First-principles data

scalar-relativistic PBE0 gives an isolated neutral Ca–Ni atom pair (lowest-energy state found, zero impact parameter, as a function of c.m. collision energy) (remark: not checked against measurements) a r$_{min}$(E = 1 eV) of 1.640 Å, a r$_{min}$(E = 3 eV) of 1.520 Å, a r$_{min}$(E = 10 eV) of 1.339 Å, a r$_{min}$(E = 30 eV) of 1.143 Å, a r$_{min}$(E = 100 eV) of 0.902 Å and a r$_{min}$(E = 300 eV) of 0.697 Å. scalar-relativistic r²SCAN gives an isolated pair of neutral Sc and Tl atoms (lowest electronic state found, head-on collision, by centre-of-mass energy) (remark: not checked against measurements) a r$_{min}$(E = 300 eV) of 0.885 Å, a r$_{min}$(E = 1000 eV) of 0.646 Å and a r$_{min}$(E = 3000 eV) of 0.4569 Å. scalar-relativistic MP2 gives an isolated neutral Na–Pb atom pair (lowest-energy state found, zero impact parameter, as a function of c.m. collision energy) (remark: not checked against measurements) a r$_{min}$(E = 300 eV) of 0.792 Å, a r$_{min}$(E = 1000 eV) of 0.554 Å and a r$_{min}$(E = 3000 eV) of 0.381 Å. scalar-relativistic ωB97M-V gives an isolated neutral C–Se atom pair (lowest-energy state found, zero impact parameter, as a function of c.m. collision energy) (remark: not checked against measurements) a r$_{min}$(E = 1 eV) of 1.275 Å, a r$_{min}$(E = 3 eV) of 1.240 Å, a r$_{min}$(E = 10 eV) of 1.151 Å, a r$_{min}$(E = 30 eV) of 1.008 Å, a r$_{min}$(E = 100 eV) of 0.788 Å and a r$_{min}$(E = 300 eV) of 0.567 Å.